Calculated properties

Pd3CuAs8 (space group R-3) by r2SCAN+rVV10 -> ΔH$_f$ -0.24 eV per atom